Calculated properties

formula  space group  case  method  remark  density of states within about 0.2 eV of the Fermi level [states/eV per atom]
orthorhombic Ga3AsBi2  Imm2, orthorhombic  in the Ga3AsSb2 lattice  DFT (PBE)  doubtful  0.044
Ag2Cu3Se4  P-43m  +1.6% biaxial strain in the (001) plane  r2SCAN meta-GGA  doubtful  0.736